thermal ALD cycle [RhCl(PF₃)₂]2/purge/N₂H₄/purge for Rh growth on Rh(211), doses: 10 Pa for 2 s then 100 Pa for 10 s, with 5 s purges | a mean-field microkinetic model on rev-vdW-DF2 (worse than guessing on published processes) (remark: this model missed its lab check; every site acts as a step edge in the model; unlimited, CVD-like growth from an endless supply of gas) | net areal density of Rh atoms added per cycle at 400 °C 32 atoms/nm²